r2SCAN predicts that orthorhombic Ti₂HfB₄ (Immm) has a magnetic moment per atom of 0.00 μB/atom.
r2SCAN gives BaAgO2 (P42/mmc) a magnetic moment per atom of 0.00 μB/atom.
HSE06 gives rhombohedral Ag₂ThAs₂ (R3̄m) a magnetic moment per atom of 0.00 μB/atom.
r²SCAN+rVV10 predicts that LiNbO3-type TiMgO₃ has a magnetic moment per atom of 0.00 μB/atom.
r2SCAN predicts that tetragonal InAgPd₄Si (P4/mmm) has a magnetic moment per atom of 0.00 μB/atom.
r2SCAN gives orthorhombic Sc₂KF₇ (Cmmm) a magnetic moment per atom of 0.00 μB/atom.
r²SCAN+rVV10 gives Tl3InCl4 (Im-3m) a magnetic moment per atom of 0.00 μB/atom.
vdW-DF3-opt2 gives hexagonal TaBaS₃ (P6₃/mmc) a magnetic moment per atom of 0.00 μB/atom.
r²SCAN+rVV10 predicts that monoclinic Ag₂Se (P2₁/c) has a magnetic moment per atom of 0.00 μB/atom.
r2SCAN gives corderoite (Hg₃S₂Cl₂) (I2₁3) a magnetic moment per atom of 0.00 μB/atom.
r2SCAN gives cuprostibite (Cu₂Sb) a magnetic moment per atom of 0.00 μB/atom.
r2SCAN gives CdGeO₃ perovskite (Pnma) a magnetic moment per atom of 0.00 μB/atom.
r2SCAN predicts that rhombohedral WRb₃O₃F₃ (R3) has a magnetic moment per atom of 0.00 μB/atom.
PBEsol gives tetragonal Th₂O₂Te (I4/mmm) a magnetic moment per atom of 0.00 μB/atom.
r2SCAN predicts that tetragonal Ti₃ZrAs₂ (P4/mmm) has a magnetic moment per atom of 0.00 μB/atom.
r2SCAN predicts that hexagonal Ir₃Pa₂Y₃ (P6₃/mcm) has a magnetic moment per atom of 0.00 μB/atom.
r2SCAN predicts that NaNbN2 (Cm) has a magnetic moment per atom of 0.00 μB/atom.
r2SCAN predicts that hexagonal PbAgLa (P6₃mc) has a magnetic moment per atom of 0.00 μB/atom.
r²SCAN+rVV10 predicts that trigonal TlIrLi₂H₆ (P3̄1m) has a magnetic moment per atom of 0.00 μB/atom.
r2SCAN gives cubic SnMg₂Li (Fm3̄m) a magnetic moment per atom of 0.00 μB/atom.
r²SCAN+rVV10 predicts that orthorhombic RuB₂ has a magnetic moment per atom of 0.00 μB/atom.
r2SCAN gives cubic NaCs₄I₃ (Pm3̄m) a magnetic moment per atom of 0.00 μB/atom.
r2SCAN gives rhombohedral TlBrO₃ (R3m) a magnetic moment per atom of 0.00 μB/atom.
r²SCAN+rVV10 gives orthorhombic SrSbS₂Cl (Pnma) a magnetic moment per atom of 0.00 μB/atom.